Cl substituting for C at the C core of an intrinsic (vacancy-type) Frank partial in SiC in P6₃mc (4H, 1/4[0001] Burgers vector, ⟨11-20⟩ line, (0001) fault, lowest core configuration found, one defect per 12.3 Å of dislocation line) was studied in r²SCAN, where its dNN(Cl) at the dislocation core, q = 0 equals 2.12 Å, its Löwdin atomic charge of Cl at the dislocation core (defect charge state 0) equals 0.03 e, its Hirshfeld-projected atomic moment of chlorine at the dislocation core for defect charge 0 equals 0.04 μ_B, its distance r from the core center, most stable site, charge state 0 equals 2.3 Å and its excess Voronoi volume, in the undecorated dislocation core, of the lowest-energy site for defect charge 0 equals -0.4 %.
Interstitial Cl at the 1/2⟨111⟩ screw dislocation in Nb in Im-3m (Burgers vector 1/2⟨111⟩, line along ⟨111⟩, one defect per 8.5 Å of line) was studied in GGA-PBEsol, where its distance between Cl and its closest neighboring atom in the bulk equals 2.24 Å and its Löwdin atomic charge on Cl (bulk) equals 0.47 e.